With PBE+D3(BJ), we obtain for a sheet of CdMgCl4 (space group C2/m) (5 layers) an ionization potential of 7.86 eV.
Calculations on the (110) surface of RbKCl2 (space group P4/mmm) (16.4 Å film) with GGA-PBE yield an ionization potential of 6.06 eV.